Simulation summary

r²SCAN ΔSCF on r²SCAN+rVV10 geometries gives a C atom (bonded to 2 H, C and S) of intact adsorbed EtSH on bare amorphous InGaZnO4 (coverage 0.86 per nm²) (remark: not checked against measurements; one small patch, and a learned potential made the glass; at best metastable, as a reacted form is lower) a core-level C 1s binding-energy shift (relative to C bonded to 2 H, C and S in gaseous EtSH) of -0.21 eV, an initial-state part of the C 1s shift (relative to C bonded to 2 H, C and S in gaseous EtSH) of 1.09 eV and a final-state (screening) part of the C 1s shift (relative to C bonded to 2 H, C and S in gaseous EtSH) of -1.30 eV.
r²SCAN+rVV10 gives the etch step (*O)2SiF2 + H2S(g) → (*O)SiF2(SH) + *OH (H2S breaking the Si-O back bond; once the site has reacted with 1 HF) on OH-functionalized amorphous SiO$_2$ at 4.1 OH/nm² (Si center, neighbors before reaction F (1.57 Å), F (1.58 Å), O (1.60 Å) and O (1.61 Å), scission of the 1.61 Å bond, 1.45 nm² cell) (remark: this method missed its lab check on barriers; one patch of a glass that a learned potential made; one site of one small amorphous model; the surface is metastable, as it has a lower form) a reaction barrier measured from the adsorbed initial state of 1.66 eV, a saddle-point energy relative to the separated-reactant asymptote of 1.26 eV and an E$_a$ (reverse) of 0.97 eV.